{"compound": "Ge3 Hf1 O8", "space_group": "Cmmm", "method": "rev-vdW-DF2", "computed E_gap [eV]": 1.90}
{"compound": "Ac2 La1 Na3 Te6", "space_group": "C2/m", "method": "GGA-PBEsol", "computed E_gap [eV]": 1.48}
{"compound": "Cu3 Ni1", "space_group": "P6₃/mmc", "system": "constrained to the Cu₃Al lattice", "lab value": "unstrained Cu0.75Ni0.25 (alloy, Fm-3m): band gap 0 eV (metallic, no gap)", "method": "HSE", "computed E_gap [eV]": 0.00}
{"compound": "double perovskite NaLa₂TaO₆", "system": "under uniaxial strain of +2% in the [100] direction", "method": "HISS", "computed E_gap [eV]": 6.50}
{"compound": "As2 In4 P1 Sb1", "space_group": "I4̄", "system": "-1% equibiaxial strain in (001)", "method": "r²SCAN", "computed E_gap [eV]": 0.18}
{"compound": "Ge2 Pd3 Ru3 Si1", "space_group": "Amm2", "method": "HSE", "computed E_gap [eV]": 0.00}
{"compound": "C2 N2 Nb3 V1", "space_group": "Pmm2", "method": "r²SCAN+SOC", "computed E_gap [eV]": 0.00}
{"compound": "Ag1 Hf1 Pd2", "space_group": "I4/mmm", "method": "HSE", "computed E_gap [eV]": 0.00}
{"compound": "RbMg4PAs2", "space_group": "P4/mmm", "method": "HSE", "computed E_gap [eV]": 1.90}
{"compound": "Al2 B1 La1 Os2", "space_group": "P4/mmm", "method": "r²SCAN", "computed E_gap [eV]": 0.00}
{"compound": "Ag1 Br3 Cl3 Na2 Tl1", "space_group": "P1", "method": "GLLB-SC", "remark": "doubtful: the cell may not be fully relaxed", "computed E_gap [eV]": 1.50}
{"compound": "Ga2 Mg1 N4 Sn1", "space_group": "Pmm2", "method": "mBJ", "computed E_gap [eV]": 1.60}
{"compound": "Mo1 Ta1", "space_group": "Fd3̄m", "method": "HSE03", "computed E_gap [eV]": 0.00}
{"compound": "Zr3SiSe", "space_group": "Cmcm", "method": "OFR2", "computed E_gap [eV]": 0.00}
{"compound": "CsIrTe2", "space_group": "P63/mmc", "method": "HSE", "computed E_gap [eV]": 1.55}
{"compound": "Hf3Ru2Ir", "space_group": "P4/mmm", "method": "r²SCAN", "computed E_gap [eV]": 0.00}
{"compound": "Fe1 Hf2 Mn3", "space_group": "R3̄m", "system": "under uniaxial strain of +2% in the [0001] direction", "method": "HSEsol", "computed E_gap [eV]": 0.00}
{"compound": "Hg3 Mg1 Te5 Zn1", "space_group": "R3m", "method": "HSE", "computed E_gap [eV]": 0.52}
{"compound": "Ir1 Sn2", "space_group": "Fm3̄m", "lab value": "band gap 0 eV (a metal, no gap)", "method": "HISS+SOC", "computed E_gap [eV]": 0.00}
{"compound": "In2 S5 Sn1", "space_group": "P1", "system": "constrained to the In₂SnSe₅ lattice", "method": "HISS", "computed E_gap [eV]": 2.98}
{"compound": "In2SnTe4S", "space_group": "P1", "method": "B1WC", "computed E_gap [eV]": 1.04}
{"compound": "Cu2 Hf3", "space_group": "I4/mmm", "system": "at p = 4 GPa", "method": "SOGGA11", "computed E_gap [eV]": 0.00}
{"compound": "ordered Ba₀.₂₅Ca₀.₇₅Te", "space_group": "Pm3̄m", "system": "constrained to the BaSr₃Te₄ lattice", "method": "r²SCANh", "computed E_gap [eV]": 2.68}
{"compound": "ZnTe", "space_group": "F-43m", "system": "+2.25% biaxial strain in the (111) plane, other dimensions held", "lab value": "unstrained ZnTe (sphalerite, F-43m): band gap 2.25 eV (at Γ)", "method": "HSE", "computed E_gap [eV]": 1.92}
{"compound": "Nb2TaRh", "space_group": "P4/mmm", "method": "HSE", "computed E_gap [eV]": 0.00}
{"compound": "Cu1 Lu1 Pd1 Sn1", "space_group": "F4̄3m", "method": "HSE", "computed E_gap [eV]": 0.00}
{"compound": "Ba1 Mg2 O3", "space_group": "Immm", "method": "HSE", "computed E_gap [eV]": 4.75}
{"compound": "FeV", "space_group": "Pm-3m", "system": "-3% biaxial strain in the (001) plane, other dimensions held", "method": "DFT-LDA", "computed E_gap [eV]": 0.00}
{"compound": "tetragonal Pt₂Si", "method": "TPSS", "computed E_gap [eV]": 0.00}
{"compound": "P4 Ru6 Zr1", "space_group": "P6̄m2", "method": "rev-vdW-DF2", "computed E_gap [eV]": 0.00}
{"compound": "ordered In₀.₅Al₁.₅Ru", "space_group": "P4/mmm", "method": "OFR2", "computed E_gap [eV]": 0.00}
{"compound": "Hf1 Se1", "space_group": "F4̄3m", "method": "GGA-PBEsol", "computed E_gap [eV]": 0.00}